Computed values

At the r2SCAN+rVV10//rev-vdW-DF2 level, atomic H on C-precovered Mo(110) (5.3 C/nm²) (supercell area of 1.12 nm²) (remark: the same calculation in rev-vdW-DF2 missed its lab check on clean surfaces; the surface itself rearranges; the layer rearranges into a lower form than its reference) shows a formation energy (against H2(g)) of -0.96 eV and a change in adsorption energy from the clean surface (positive if weaker) of -0.15 eV.

At the DD-PBE0 level, the N2 interstitial in melt-quenched amorphous InGaZnO4 (quench rate: 270 K/ps) (void-adjacent site where it sits as molecular N2 in charge state 0, one N bonded to In at 2.53 Å and the other to no metal, EF at the CBM, relative to N2 gas) (remark: a learned potential made the glass; not checked against measurements; without dispersion; one site in one model) shows a formation energy (charge 0) of 0.59 eV.

According to RPBE//rev-vdW-DF2, H adatom on Rh(111) precovered with 7.9 CH3 per nm² (supercell area of 1.01 nm²) (remark: the same calculation in rev-vdW-DF2 missed its lab check on clean surfaces; the search may have missed a lower arrangement of the layer) has a formation energy (against H2(g)) of -0.05 eV and a change in adsorption energy from the clean surface (positive if weaker) of 0.32 eV.

According to optB88-vdW//rev-vdW-DF2, Ru(0001) with adsorbed CH3CH2CH2CH (remark: the same calculation in rev-vdW-DF2 missed its lab check) has a formation energy (against CH4(g) and H2(g)) of 2.06 eV.

According to RPBE//rev-vdW-DF2, B2 on the Al/Ni-terminated (110) surface of NiAl (remark: the same calculation in rev-vdW-DF2 missed its lab check; the surface itself rearranges) has a formation energy (against BH3(g) and H2(g)) of -0.15 eV.

According to r2SCAN+rVV10//rev-vdW-DF2, Ir(CH3C(O)CC(CH3)O)/Ir(111) (remark: the same calculation in rev-vdW-DF2 missed its lab check) has a formation energy (against Ir(s), CH4(g), H2O(g) and H2(g)) of 6.27 eV.